| Formula | Space group | Method | Result |
|---|---|---|---|
| monoclinic mercurous tungstate | C2/c, monoclinic | r²SCAN+rVV10 | m$_e$* 0.68 m0 |
| Na2LiTaS4 | I-42m | HSE06 hybrid DFT | theoretical E$_{gap}$ 3.2 eV |
| Y2CF2 | R-3m | r²SCAN+rVV10 | magnetic moment per atom 0.0 Bohr magnetons per atom |
| tetragonal Cs$_3$CdCl$_5$ | I4/mcm, tetragonal | r²SCAN+rVV10 | average volume per atom 34 Å³ per atom |